gas-phase reaction Mo(MeCp)(CO)(NO) + C6H5OH → MoH(OC6H5)(MeCp)(CO)(NO), second reactant: a molecular model of a phenolic hydroxyl; surface modeled: an oxidised carbon mask, or a resist | PW6B95-D3(BJ)//ωB97X-D3(BJ) (remark: not checked against measurements) | activation enthalpy at 298 K (from separated reactants, singlet path): -14.6 kJ/mol
the gas-phase abstraction SiCl(CH3)3 + CH3 → Si(CH3)3 + CH3Cl | CCSD(T)//ωB97X-D3(BJ) (remark: the same calculation in ωB97M-V missed its lab check on activation energies) | activation enthalpy at 298 K (from separated reactants, doublet path): 167.9 kJ/mol
gas-phase addition Mo((CH3)3CN)2Cl2 + N2H4 → Mo((CH3)3CNH)((CH3)3CN)(NH2NH)Cl2 | ωB97M-V//ωB97X-D3(BJ) (ωB97X-V for some structures) (remark: not checked against measurements) | activation enthalpy at 298 K (from separated reactants, singlet path): 55.5 kJ/mol
metathesis reaction WH2Cl3 + SiH4 → WH3Cl2 + SiH3Cl in the gas phase | PBE0-D3(BJ)//ωB97X-D3(BJ) (remark: not checked against measurements; a structure keeps a stray imaginary mode; strong spin-orbit coupling is left out) | activation enthalpy at 298 K (from separated reactants, doublet path): 45.0 kJ/mol
reaction of MoO2I2 with SiHCl3 to form MoO2(SiCl3)I and HI in the gas phase | PW6B95-D3(BJ)//ωB97X-D3(BJ) (remark: not checked against measurements) | activation enthalpy at 298 K (from separated reactants, singlet path): 158.6 kJ/mol
vapor-phase conversion of NiCl2 into NiH(CH3)Cl2 via CH4 oxidative addition | CCSD(T)//ωB97X-D3(BJ) (remark: the same calculation in ωB97M-V missed its lab check on activation energies; its basis overbinds saddles with such heavy atoms, so the barrier is probably too low) | activation enthalpy at 298 K (from separated reactants, triplet path): 248.3 kJ/mol
protonolysis reaction WCl2F4(g) + HCl(g) → WCl3F3(g) + HF(g) | PBE0-D3(BJ)//ωB97X-D3(BJ) (remark: the same calculation in ωB97M-V missed its lab check on activation energies) | activation enthalpy at 298 K (from separated reactants, singlet path): 93.7 kJ/mol
the gas-phase protolysis SiBr2F2 + HF → SiBrF3 + HBr | ωB97M-V//ωB97X-D3(BJ) (remark: this method missed its lab check on activation energies) | activation enthalpy at 298 K (from separated reactants, singlet path): 100.7 kJ/mol
gas-phase protolysis Ni(CH2CHCH2)Cp + HBr → NiCpBr + CH3CHCH2 | ωB97M-V//ωB97X-D3(BJ) (remark: this method missed its lab check on activation energies) | activation enthalpy at 298 K (from separated reactants, triplet path): 62.6 kJ/mol
protonolysis reaction WOCl3I(g) + HI(g) → WOCl2I2(g) + HCl(g) | ωB97M-V//ωB97X-D3(BJ) (remark: this method missed its lab check on activation energies) | activation enthalpy at 298 K (from separated reactants, singlet path): 53.9 kJ/mol
gas-phase abstraction Mo((CH3)3CN)2(N(CH3)2)2 + H → Mo((CH3)3CN)2(CH3NCH2)(N(CH3)2) + H2 | r2SCAN-D4//ωB97X-D3(BJ) (remark: the same calculation in ωB97M-V missed its lab check on activation energies) | activation enthalpy at 298 K (from separated reactants, doublet path): -21.0 kJ/mol
gas-phase protolysis Rh(CH2CHCHCH2)Cp + CH3C(O)OH → Rh(CH2CHCHCH2)(CH3C(O)O) + CpH | r2SCAN-D4//ωB97X-D3(BJ) (remark: the same calculation in ωB97M-V missed its lab check on activation energies; the saddle lies below the separated products) | activation enthalpy at 298 K (from separated reactants, singlet path): 86.2 kJ/mol
protonolysis reaction BBr3(g) + CH3CH2OH(g) → BBr2OCH2CH3(g) + HBr(g) | CCSD(T)//ωB97X-D3(BJ) (remark: the same calculation in ωB97M-V missed its lab check on activation energies; its basis overbinds saddles with such heavy atoms, so the barrier is probably too low) | activation enthalpy at 298 K (from separated reactants, singlet path): 5.6 kJ/mol
the gas-phase abstraction Ta(CH3O)5 + NH2 → Ta(CH3O)4(HCHO) + NH3 | PW6B95-D3(BJ)//ωB97X-D3(BJ) (remark: the same calculation in ωB97M-V missed its lab check on activation energies) | activation enthalpy at 298 K (from separated reactants, doublet path): -36.2 kJ/mol
gas-phase protolysis Ir(cod)Cp + HI → Ir(cod)I + CpH, cod: 1,5-cyclooctadiene | ωB97M-V//ωB97X-D3(BJ) (remark: this method missed its lab check on activation energies; the saddle lies below the separated products) | activation enthalpy at 298 K (from separated reactants, singlet path): 78.7 kJ/mol
gas-phase abstraction Ru(CH3)Cp(CO)2 + NH2 → Ru(CH2)Cp(CO)2 + NH3 | ωB97M-V//ωB97X-D3(BJ) (remark: this method missed its lab check on activation energies) | activation enthalpy at 298 K (from separated reactants, doublet path): 17.7 kJ/mol
protonolysis reaction WOCl3F(g) + HCl(g) → WOCl4(g) + HF(g) | r2SCAN-D4//ωB97X-D3(BJ) (remark: the same calculation in ωB97M-V missed its lab check on activation energies) | activation enthalpy at 298 K (from separated reactants, singlet path): 35.9 kJ/mol
the gas-phase protolysis BI2CH3 + HI → BI3 + CH4 | r2SCAN-D4//ωB97X-D3(BJ) (remark: the same calculation in ωB97M-V missed its lab check on activation energies) | activation enthalpy at 298 K (from separated reactants, singlet path): 100.3 kJ/mol
gas-phase protolysis MoCp2Cl2 + HCOOH → Mo(HCOO)CpCl2 + CpH | r2SCAN-D4//ωB97X-D3(BJ) (remark: the same calculation in ωB97M-V missed its lab check on activation energies) | activation enthalpy at 298 K (from separated reactants, singlet path): 99.6 kJ/mol
gas-phase addition of SiH2Cl2 to OsO4 to form OsO3(SiH2ClO)Cl | CCSD(T)//ωB97X-D3(BJ) (remark: not checked against measurements; its basis overbinds saddles with such heavy atoms, so the barrier is probably too low) | activation enthalpy at 298 K (from separated reactants, singlet path): 106.0 kJ/mol